Calculated properties

| formula | space group | system | method | remark | result |
|---|---|---|---|---|---|
| Co₃FeSc₄ | - | (100) film, about 9 Å thick ({110} on the underlying cubic axes), with Ru for the outermost Co | HSE | - | D(E) averaged from about 0.2 eV below to about 0.2 eV above E_F 0.329 states/eV per atom; electron spin polarization in an energy window around E_F -12.23 %; largest on-site spin moment 2.612 μ_B |
| niobium disulfide | P6̄m2 | sheet, 3 layers | DFT-LDA | - | D(E) averaged from about 0.2 eV below to about 0.2 eV above E_F 0.839 states/eV per atom |
| Pd₆Sb₂Si | P6̄2m | (101̄0) surface, 18.1 Å film | GGA-PBEsol | - | D(E) averaged from about 0.2 eV below to about 0.2 eV above E_F 0.294 states/eV per atom |
| AgAl | - | (100) film, about 9 Å thick ({110} on the underlying cubic axes) | vdW-DF2 | - | D(E) averaged from about 0.2 eV below to about 0.2 eV above E_F 0.426 states/eV per atom |
| Ca2Pd2Bi | C2/c | - | r2SCAN+SOC | - | D(E) averaged from about 0.2 eV below to about 0.2 eV above E_F 0.405 states/eV per atom |
| Al₄LaNb₂ | I4/mmm | (100) surface, 10.5 Å film | r2SCAN+SOC | - | D(E) averaged from about 0.2 eV below to about 0.2 eV above E_F 0.664 states/eV per atom |
| ordered In₀.₅Ga₀.₅Bi | - | (110) film, about 13 Å thick (on the ordered crystal's own axes), with Sb for the outermost Bi | HSE03 | doubtful | D(E) averaged from about 0.2 eV below to about 0.2 eV above E_F 0.360 states/eV per atom |
| Ge₂PdTi₂ | P4/mbm | (100) surface, 9.6 Å film | GGA-PBEsol | - | D(E) averaged from about 0.2 eV below to about 0.2 eV above E_F 0.996 states/eV per atom |
| Mg2TaPt3 | P4/mmm | (110) surface, 8.1 Å film | r²SCAN | - | D(E) averaged from about 0.2 eV below to about 0.2 eV above E_F 0.549 states/eV per atom |
| NbNi₂TiZn₂ | - | (10-10) film, about 15 Å thick, with Co for the outermost Ni | HSE | - | D(E) averaged from about 0.2 eV below to about 0.2 eV above E_F 0.411 states/eV per atom; electron spin polarization in an energy window around E_F 0.55 %; largest on-site spin moment 1.858 μ_B |
| GaTe₅Y₆ | C2/m | (010) surface, 6.4 Å film | HSE | - | D(E) averaged from about 0.2 eV below to about 0.2 eV above E_F 0.430 states/eV per atom |
| C₂TaTi | P3̄m1 | (101̄0) surface, 8.9 Å film | GGA-PBEsol | - | D(E) averaged from about 0.2 eV below to about 0.2 eV above E_F 0.336 states/eV per atom |
| Co₅Nb | Cmmm | - | SCAN+rVV10 | - | D(E) averaged from about 0.2 eV below to about 0.2 eV above E_F 0.480 states/eV per atom; electron spin polarization in an energy window around E_F -44.95 %; largest on-site spin moment 1.695 μ_B |
| vanadium aluminum carbide | R3m | (112̄0) surface, 7.2 Å film | HSE | - | D(E) averaged from about 0.2 eV below to about 0.2 eV above E_F 0.324 states/eV per atom |
| Ca2MgAg3 | P-3m1 | (10-10) surface, 8.7 Å film | r²SCAN | doubtful | D(E) averaged from about 0.2 eV below to about 0.2 eV above E_F 0.550 states/eV per atom |
| Se₄SnTa | C2/m | sheet, 1 layer | r²SCAN | - | D(E) averaged from about 0.2 eV below to about 0.2 eV above E_F 0.416 states/eV per atom |
| Pd₅Pt₄Zn | Pmmm | - | HISS | - | D(E) averaged from about 0.2 eV below to about 0.2 eV above E_F 0.838 states/eV per atom |
| SnSi3C | R3m | (11-20) surface, 7.4 Å film | r²SCAN | - | D(E) averaged from about 0.2 eV below to about 0.2 eV above E_F 0.203 states/eV per atom |
| ZrSnTe4 | P2/m | sheet, 2 layers | HISS | doubtful: the cells may differ in a second way, such as a distortion that only some of them made, so their differences needn't come from the stated change | D(E) averaged from about 0.2 eV below to about 0.2 eV above E_F 0.179 states/eV per atom |
| ZrSnS2Te2 | Pm | sheet, 5 layers | DFT-LDA | - | D(E) averaged from about 0.2 eV below to about 0.2 eV above E_F 0.267 states/eV per atom |
| C₃Ti₂Zr | I4/mmm | (100) surface, 9.4 Å film | GGA-PBEsol | - | D(E) averaged from about 0.2 eV below to about 0.2 eV above E_F 0.369 states/eV per atom |
| InLaNi | P6̄2m | - | GAM | - | D(E) averaged from about 0.2 eV below to about 0.2 eV above E_F 0.855 states/eV per atom |
| Ag₃Au₂In₂ | C2/m | - | WC | - | D(E) averaged from about 0.2 eV below to about 0.2 eV above E_F 0.281 states/eV per atom |
| La₂PTe | R3m | (112̄0) surface, 8.5 Å film | r²SCAN | - | D(E) averaged from about 0.2 eV below to about 0.2 eV above E_F 0.534 states/eV per atom |
| ordered PtGe₀.₅Sn₀.₅ | Pmmn | (001) surface, 13.7 Å film | v2-sregTM | - | D(E) averaged from about 0.2 eV below to about 0.2 eV above E_F 0.376 states/eV per atom |
| Mo₄VW₈ | R3̄m | (101̄1) surface, 7.6 Å film | GGA-PBEsol | - | D(E) averaged from about 0.2 eV below to about 0.2 eV above E_F 0.883 states/eV per atom |
| LaPdGe2 | - | (001) film, about 9 Å thick, with Lu for the outermost La | r²SCAN | - | D(E) averaged from about 0.2 eV below to about 0.2 eV above E_F 0.462 states/eV per atom |
| Sc3Mn2PdGe3 | Amm2 | (010) surface, 16.9 Å film | HSE03 | not the ground state | D(E) averaged from about 0.2 eV below to about 0.2 eV above E_F 0.373 states/eV per atom; electron spin polarization in an energy window around E_F 13.52 %; largest on-site spin moment 4.123 μ_B |
| iridium oxide | P4₂/mnm | (100) surface, 11.2 Å film | GGA-PBEsol | - | D(E) averaged from about 0.2 eV below to about 0.2 eV above E_F 0.800 states/eV per atom |
| Au₂LaMgZn₂ | P3̄m1 | (112̄0) surface, 4.5 Å film | GGA-PBEsol | - | D(E) averaged from about 0.2 eV below to about 0.2 eV above E_F 0.744 states/eV per atom |
| Co₆HfZn₅ | Cmmm | (010) surface, 6.1 Å film | HSE | doubtful: the cells may be in different spin or electronic states, so their differences needn't come from the stated change | D(E) averaged from about 0.2 eV below to about 0.2 eV above E_F 0.372 states/eV per atom |
| Nb2C | Pnma | (010) surface, 7.7 Å film | GGA-PBEsol | - | D(E) averaged from about 0.2 eV below to about 0.2 eV above E_F 0.713 states/eV per atom |